Computed values

α-quartz SiO2 [#154], Hg_Si, net magnetization 1 μB (q = -1), 0 μB (q = -2), metastable geometry for q = -1 | HSE06 (remark: such energies were too low in their lab check) | vertical emission energy if radiative (electron capture at charge -1): 3.13 eV | vertical photoionization energy (electron release from charge -2): 5.06 eV | vertical emission energy if radiative (hole capture at charge -2): 2.76 eV | vertical photoionization energy (hole release from charge -1): 4.69 eV
monoclinic HfO2 [P21/c], interstitial Au, net spin 0 μB at charge +3 and 1 μB at charge +2 | r2SCAN (remark: one charge is never the lowest (negative U); such energies were too low in their lab check) | vertical emission energy if radiative (electron capture at charge +3): 1.84 eV | vertical photoionization energy (electron release from charge +2): 4.29 eV
4H-SiC, B_Si, h configuration on the Si sublattice, M(q = 0) = 1 μ_B, M(q = -1) = 0 μ_B | DD-r2SCAN (remark: such values missed their lab check) | vertical emission energy if radiative (electron capture at charge 0): 1.76 eV | vertical photoionization energy (hole release from charge 0): 1.74 eV
wurtzite AlN [P63mc], Sn on Al's site, net spin 1 μB at charge 0 and 0 μB at charge -1 | DD-r2SCAN (remark: one charge is never the lowest (negative U); such values missed their lab check) | vertical emission energy if radiative (electron capture at charge 0): 0.24 eV | vertical photoionization energy (electron release from charge -1): 3.06 eV | vertical emission energy if radiative (hole capture at charge -1): 3.59 eV | vertical photoionization energy (hole release from charge 0): 6.40 eV
diamond cubic Si [Fd-3m], vacancy of Si, net spin 0 μB at charge 0 and 1 μB at charge -1 | DD-r2SCAN (remark: the spin is unsure; a lower electronic state was found; such values missed their lab check) | vertical emission energy if radiative (electron capture at charge 0): 0.23 eV | vertical photoionization energy (electron release from charge -1): 0.58 eV | vertical emission energy if radiative (hole capture at charge -1): 0.57 eV | vertical photoionization energy (hole release from charge 0): 0.92 eV
wurtzite GaN [#186], Mo_i, net magnetization 2 μB (q = +4), 3 μB (q = +3), metastable geometry for q = +4 | r2SCAN (remark: one charge would lose its carrier to a band; such energies were too low in their lab check) | vertical emission energy if radiative (electron capture at charge +4): 1.65 eV | vertical photoionization energy (hole release from charge +4): 0.71 eV
zircon-type HfSiO4, V_Si, net magnetization 2 μB (q = 0), 1 μB (q = -1) | r2SCAN (remark: the same atoms are lower as another defect; such energies were too low in their lab check) | vertical emission energy if radiative (electron capture at charge 0): 2.85 eV | vertical photoionization energy (electron release from charge -1): 5.47 eV | vertical emission energy if radiative (hole capture at charge -1): 0.52 eV | vertical photoionization energy (hole release from charge 0): 3.14 eV
α-Al2O3 [#167], P_O, net magnetization 0 μB (q = +1), 1 μB (q = 0) | HISS (remark: a lower electronic state was found; such values missed their lab check) | vertical emission energy if radiative (electron capture at charge +1): 1.70 eV | vertical photoionization energy (electron release from charge 0): 7.29 eV | vertical emission energy if radiative (hole capture at charge 0): 2.16 eV | vertical photoionization energy (hole release from charge +1): 7.75 eV
β-Ga2O3 [C2/m], As on O's site, on the O site with 3 Ga neighbours at a mean 1.91 Å, net spin 1 μB at charge 0 and 0 μB at charge -1 | DD-r2SCAN (remark: one charge is never the lowest (negative U); such values missed their lab check) | vertical emission energy if radiative (electron capture at charge 0): 0.69 eV | vertical photoionization energy (electron release from charge -1): 2.98 eV
cubic BAs [F-43m], vacancy of B, net spin 3 μB at charge 0 and 2 μB at charge -1 | r2SCAN (remark: the spin is unsure; such energies were too low in their lab check) | vertical emission energy if radiative (electron capture at charge 0): 0.88 eV | vertical photoionization energy (electron release from charge -1): 1.06 eV | vertical emission energy if radiative (hole capture at charge -1): 0.32 eV | vertical photoionization energy (hole release from charge 0): 0.50 eV
ordered Hf0.5Zr0.5O2 [#7], Pt_Hf, net magnetization 1 μB (q = -1), 0 μB (q = -2), metastable geometry for q = -2 | DD-r2SCAN (remark: such values missed their lab check) | vertical emission energy if radiative (electron capture at charge -1): 1.33 eV | vertical photoionization energy (electron release from charge -2): 4.28 eV
zinc-blende Si0.5Ge0.5, Pd_Si, ordered alloy, total magnetic moment 0 μB for q = 0 and 1 μB for q = -1 | r2SCAN (remark: the same atoms are lower as another defect; the spin is unsure; such energies were too low in their lab check) | vertical emission energy if radiative (electron capture at charge 0): 0.13 eV | vertical photoionization energy (electron release from charge -1): 0.35 eV | vertical emission energy if radiative (hole capture at charge -1): 0.42 eV | vertical photoionization energy (hole release from charge 0): 0.64 eV
m-ZrO2, Ge_Zr, net magnetization 1 μB (q = -1), 0 μB (q = -2) | r2SCAN (remark: one charge is never the lowest (negative U); the host also self-traps holes; such energies were too low in their lab check) | vertical emission energy if radiative (hole capture at charge -2): 1.78 eV | vertical photoionization energy (hole release from charge -1): 3.81 eV
β-Si3N4, Rh_Si, net magnetization 1 μB (q = -2), 0 μB (q = -3), metastable geometry for q = -2 | DD-r2SCAN (remark: one charge is never the lowest (negative U); the spin is unsure; a lower electronic state was found; such values missed their lab check) | vertical emission energy if radiative (electron capture at charge -2): 0.49 eV | vertical photoionization energy (electron release from charge -3): 3.66 eV | vertical emission energy if radiative (hole capture at charge -3): 3.29 eV | vertical photoionization energy (hole release from charge -2): 6.46 eV
indium gallium zinc oxide InGaZnO4 [#10], Zn_Ga, ordered-cation model, N↑ − N↓ equivalent to 2 μB at q = +1 and 1 μB at q = 0, q = +1 not in its lowest-energy configuration but a metastable one | r2SCAN (remark: one charge would lose its carrier to a band; depends on the cell's size; such energies were too low in their lab check) | vertical emission energy if radiative (electron capture at charge +1): 1.61 eV | vertical photoionization energy (hole release from charge +1): 0.19 eV
zinc-blende GaP, W_Ga, net magnetization 2 μB (q = +1), 1 μB (q = 0) | r2SCAN (remark: such energies were too low in their lab check) | vertical emission energy if radiative (electron capture at charge +1): 0.94 eV | vertical photoionization energy (electron release from charge 0): 1.11 eV | vertical emission energy if radiative (hole capture at charge 0): 0.74 eV | vertical photoionization energy (hole release from charge +1): 0.90 eV